DFT results

Crystal, Symmetry, Case, Method, N(E) within ~0.4 eV of E_F [states/eV per atom]
monoclinic In3Cu8Hf, Cm, "substitutional zinc on the indium site (next to 12 Cu, 3 Hf and 1 In), 1 in 9", r2SCAN meta-GGA, 0.231